Computed values

According to r²SCAN, ZnCd2HgSe4 in Pmm2 has a softest optical mode frequency at q = 0 (negative if unstable) of 23.78 cm-1, an isotropic average of the lattice thermal conductivity tensor at 300 K of 1.654 W/m-K and a mean κ_lat of the monoisotopic crystal at T = 300 K of 1.668 W/m-K.
At the LDA level, ordered Ba0.5Sr0.5Te in #160 shows a calculated direct gap E_g,dir of 1.950 eV.